First-principles data

We ran RPA+rSE@PBEsol//r2SCAN+rVV10 on pyridine adsorbed on hydroxylated monoclinic ZrO2(-111), with 4.5 bridging OH per nm² (associative (non-dissociative) adsorption at 0.75 nm⁻²) (remark: not checked against measurements) and found that its E_slab+ads − E_slab − E_ads,free is -1.22 eV. When ClF3 adsorbed on a free monolayer of MoS2, with one top S in 16 missing (coverage 0.72 per nm², intact) is calculated with rev-vdW-DF2//r2SCAN+rVV10 (remark: not checked against measurements; at best metastable, as a reacted form is lower in r2SCAN+rVV10), the E_slab+ads − E_slab − E_ads,free is -0.41 eV. When (CH₃)₂NNH₂ on the (111) surface of rhodium precovered with 7.9 NH species per nm² (slab cell with a surface area of 1.01 nm²) is calculated with r2SCAN+rVV10//rev-vdW-DF2 (remark: the same calculation in rev-vdW-DF2 missed its lab check on clean surfaces; the slab's lower magnetic state isn't used), the chemisorption or physisorption energy (negative if bound) is -0.75 eV. When MoO₂Cl₂ on the (321) surface of molybdenum precovered with 7.2 CH₃ species per nm² (slab cell with a surface area of 1.11 nm²) is calculated with optB88-vdW//rev-vdW-DF2 (remark: the same calculation in rev-vdW-DF2 missed its lab check on clean surfaces; the layer rearranges into a higher form than its reference, and a lower one may exist; the search may have missed a lower arrangement of the layer), the chemisorption or physisorption energy (negative if bound) is -3.72 eV. We ran r2SCAN+rVV10 on 1,2,4-triazole adsorbed on Ru(0001), with a full layer of H in fcc hollows (associative (non-dissociative) adsorption at 0.99 nm⁻²) (remark: not checked against measurements) and found that its E_slab+ads − E_slab − E_ads,free is -0.46 eV. When Cl2 adsorbed on hydroxylated monoclinic HfO2(-111), with 2.3 terminal OH and 2.3 bridging OH per nm² (coverage 0.76 per nm², intact) is calculated with ωB97M-V//r2SCAN+rVV10 (remark: not checked against measurements), the E_slab+ads − E_slab − E_ads,free is -0.52 eV. When NH₃ on amorphous SiO₂ bearing 4.1 nm⁻² F (associative (non-dissociative) adsorption at 0.69 nm⁻²) is calculated with RPBE-D3//r2SCAN+rVV10 (remark: not checked against measurements; one small patch, and a learned potential made the glass; the surface is metastable, as it has a lower form), the E_slab+ads − E_slab − E_ads,free is -0.45 eV. We ran rev-vdW-DF2 on AlMe2(OiPr) adsorbed on bare W(110) (associative (non-dissociative) adsorption at 0.88 nm⁻²) (remark: the same calculation in r2SCAN+rVV10 missed its lab check; counts from the monomer, though the vapour can be largely dimers; at best metastable, as a reacted form is lower in r2SCAN+rVV10) and found that its E_slab+ads − E_slab − E_ads,free is -2.60 eV. When O₂ on β-Si₃N₄(0001) with 6.0 F and 6.0 NH per nm² (associative (non-dissociative) adsorption at 0.67 nm⁻²) is calculated with RPBE-D3//r2SCAN+rVV10 (remark: not checked against measurements), the E_slab+ads − E_slab − E_ads,free is -0.12 eV. When H₂S adsorbate on a bare m-WO₃(001) slab (associative (non-dissociative) adsorption at 0.92 nm⁻²) is calculated with ωB97M-V//r2SCAN+rVV10 (remark: not checked against measurements), the E_slab+ads − E_slab − E_ads,free is -0.79 eV. We ran r2SCAN+rVV10 on InCl3 adsorbed on hydroxylated bixbyite In2O3(111), with 3.4 bridging OH per nm² (coverage 0.56 per nm², intact) (remark: not checked against measurements; counts from the monomer, though the vapour can be largely dimers) and found that its E_slab+ads − E_slab − E_ads,free is -2.83 eV. When SiCl3CH3 adsorbed on Si-terminated TaSi2(10-12) is calculated with optB88-vdW//rev-vdW-DF2 (remark: the same calculation in rev-vdW-DF2 missed its lab check), the chemisorption or physisorption energy (negative if bound) is -0.54 eV and the ΔE_form (ref. CH₄(g), SiH₄(g), HCl(g), H₂(g)) is -3.00 eV. When Si(nPr)Cl3 adsorbed on bare α-MoO3(010) (associative (non-dissociative) adsorption at 0.77 nm⁻²) is calculated with r2SCAN+rVV10 (remark: not checked against measurements), the E_slab+ads − E_slab − E_ads,free is -0.42 eV. We ran vdW-DF2 on atomic S adsorbed on bare cubic TaN(100), distorted (0.65/nm² coverage) (remark: the same calculation in r2SCAN+rVV10 missed its lab check; the clean slab has a lower form in this method; the thin slab distorts; the surface is metastable, as it has a lower form) and found that its E_slab+ads − E_slab − E_ads,free is -4.78 eV. We ran HSE06-D3//r2SCAN+rVV10 on TiCl₄ on AlN(0001) terminated by a 3:1 mix of OH and H₂O on the top Al atoms (associative (non-dissociative) adsorption at 1.00 nm⁻²) (remark: not checked against measurements; the slab has an unscreened polarization field; the surface is metastable, as it has a lower form; a bond of the surface opens) and found that its E_slab+ads − E_slab − E_ads,free is -0.64 eV. We ran rev-vdW-DF2 on O₂(ads) on Pt(111) (remark: this method missed its lab check) and found that its chemisorption or physisorption energy (negative if bound) is -0.86 eV and its ΔEf [H₂O(g)/H₂(g) reference] is 3.99 eV. We ran rev-vdW-DF2//r2SCAN+rVV10 on adsorbed H₂O₂ on clean InP(110) (associative (non-dissociative) adsorption at 0.68 nm⁻²) (remark: the same calculation in r2SCAN+rVV10 missed its lab check; at best metastable, as a reacted form is lower in r2SCAN+rVV10) and found that its E_slab+ads − E_slab − E_ads,free is -0.82 eV. When PO(OMe)3 adsorbed on hydroxylated α-Al2O3(0001), with 15.3 bridging OH per nm² (associative (non-dissociative) adsorption at 0.73 nm⁻²) is calculated with r2SCAN+rVV10 (remark: not checked against measurements), the E_slab+ads − E_slab − E_ads,free is -0.84 eV. We ran r2SCAN+rVV10//rev-vdW-DF2 on Si3H8 adsorbed on Ni-terminated δ-Ni2Si(100) (axes b < a < c) (remark: the same calculation in rev-vdW-DF2 missed its lab check; an adsorbate has partly split) and found that its chemisorption or physisorption energy (negative if bound) is -3.94 eV and its ΔEf [SiH₄(g)/H₂(g) reference] is -3.76 eV. We ran ωB97M-V//r2SCAN+rVV10 on Zr(NMe2)4 adsorbed on bare amorphous InGaZnO4 (associative (non-dissociative) adsorption at 0.86 nm⁻²) (remark: not checked against measurements; partly dissociated, with a bond stretched by over 18%; one small patch, and a learned potential made the glass) and found that its E_slab+ads − E_slab − E_ads,free is -4.64 eV. When RuCp2 adsorbed on Si0.5Ge0.5(100)-(2×1), with one H on each dimer atom (associative (non-dissociative) adsorption at 0.82 nm⁻²) is calculated with RPA+rSE@PBEsol//r2SCAN+rVV10 (remark: not checked against measurements; one random arrangement of the alloy), the E_slab+ads − E_slab − E_ads,free is -0.56 eV. We ran r2SCAN+rVV10 on SiMe3(NHSiMe3) adsorbed on bare TiN(100) (associative (non-dissociative) adsorption at 0.86 nm⁻²) (remark: this method missed its lab check) and found that its E_slab+ads − E_slab − E_ads,free is -1.00 eV. We ran r2SCAN+rVV10 on AlMe2Cl on clean NiO(100) (associative (non-dissociative) adsorption at 0.73 nm⁻²) (remark: not checked against measurements; no Hubbard U; counts from the monomer, though the vapour can be largely dimers) and found that its E_slab+ads − E_slab − E_ads,free is -2.59 eV. We ran r2SCAN+rVV10 on adsorbed N₂ on clean GaN(101̄0) (associative (non-dissociative) adsorption at 1.01 nm⁻²) (remark: not checked against measurements) and found that its E_slab+ads − E_slab − E_ads,free is -0.28 eV.